Calculated properties

NaTeF5 in Pnma | r2SCAN+rVV10 | formation energy from the elements: -2.55 eV atom⁻¹
orthorhombic Sc2GaAs in Cmcm, no. 63 | DFT (r2SCAN) | formation energy from the elements: -1.13 eV atom⁻¹
orthorhombic SrRhCd in Pnma, no. 62 | DFT (r2SCAN) | formation energy from the elements: -0.31 eV atom⁻¹
rhombohedral BaCd2(PO4)2 in R-3, no. 148 | DFT (r2SCAN) | formation energy from the elements: -2.40 eV atom⁻¹
orthorhombic Ga2GeO5 in Pnnm, no. 58 | DFT (r2SCAN) | formation energy from the elements: -1.97 eV atom⁻¹
tetragonal CaFe4Al8 in I4/mmm, no. 139 | DFT (r2SCAN) | formation energy from the elements: -0.30 eV atom⁻¹
rutile-type ruthenia | DFT (r2SCAN) | formation energy from the elements: -1.19 eV atom⁻¹ [measured: formation enthalpy -72.8 kcal/mol (298 K)]
orthorhombic Ba2SeO5 in Fmm2, no. 42 | DFT (r2SCAN) | formation energy from the elements: -2.07 eV atom⁻¹
trigonal LiTb3Al2 in P-3m1, no. 164 | DFT (r2SCAN) | formation energy from the elements: -0.33 eV atom⁻¹
Ag3PS4 in Pmn21 | hybrid DFT (HSE06) | formation energy from the elements: -0.28 eV atom⁻¹
tetragonal Fe3Ni2 in P4/mmm, no. 123 | DFT (r2SCAN) | formation energy from the elements: -0.07 eV atom⁻¹
rhombohedral NdSb3Te6 in R3m, no. 160 | r2SCAN+rVV10 | formation energy from the elements: -0.50 eV atom⁻¹